DFT results

At the PBEsol level, Na4AgCl5 [R-3m] shows a static ε_r of 7.0. According to PBEsol, Ba2PtSe [P4/mmm] (remark: doubtful) has a static ε_r of 20.7. At the r2SCAN level, TeO3 [R-3c] (-4.5% biaxial strain in the (11-20) plane, other dimensions held) shows a static ε_r of 12.0. At the PBEsol level, RaPbSeO6 [P312] shows a static ε_r of 13.5.